Simulation summary

Crystal	System	Theory	Remark	Result
AlFI3* dissociation to AlI3* + F* on the RhAl(110) surface exposing both Al and Rh	-	harmonic transition-state theory on RPBE//rev-vdW-DF2	only an estimate, as no saddle converged; further bonds break past the saddle	log10 of the backward rate constant in s⁻¹ (300 °C, per site at unit coverages) 9.4
N2H4* dissociation to 2 NH2* on the Ir(111) surface covered with 7.8 NH per nm²	cell cross-section 1.03 nm^2	harmonic transition-state theory on optB88-vdW//rev-vdW-DF2	the same calculation in rev-vdW-DF2 missed its lab check on clean surfaces' barriers; the barrier may be too high, as the path starts above the reactants' lowest state; the layer rearranges into a higher form than its reference, and a lower one may exist	log10 of the backward rate constant in s⁻¹ (300 °C, per site at unit coverages) -0.7
decomposition of surface-bound H2 to 2 surface-bound hydrogen atoms on Mo(110) already carrying 7.1 F per nm²	cell cross-section 1.12 nm^2	harmonic transition-state theory on rev-vdW-DF2	this method missed its lab check on clean surfaces' barriers; the saddle has no imaginary mode on a rigid slab; the saddle is mainly another motion than the bond's breaking	log10 of the backward rate constant in s⁻¹ (300 °C, per site at unit coverages) 5.6; log10 of the reaction probability per collision from the gas (300 °C, if the layer doesn't block it) -2.1
the reaction SiI2N(CH3)2* → SiIN(CH3)2* + I* on Si-terminated TaSi2(10-12)	-	harmonic transition-state theory on rev-vdW-DF2	this method missed its lab check on barriers; the surface itself rearranges	log10 of the backward rate constant in s⁻¹ (300 °C, per site at unit coverages) 3.8